Compound & Case & Theory & Remark & Y 3d core-level shift relative to the same site in the perfect crystal [eV] & Y 3d BE shift referenced to the mean over Y sites in the pristine host [eV] & Initial-state term of ΔE$_{B}$(Y 3d) (defective minus perfect crystal, same site) [eV] & Core-hole screening component of the yttrium 3d XPS chemical shift vs. the same crystallographic site in the defect-free crystal [eV] \\
\hline
bixbyite Y$_{2}$O$_{3}$ & tin on the yttrium site (SnY), charge +1, on the Y site with 6 O at 2.28 Å, atom: Y with 6 O at 2.24 to 2.38 Å, 3.5 Å from the defect & r²SCAN ΔSCF & such values missed their lab check, which had only other elements & 0.37 & 0.35 & 0.37 & 0.00 \\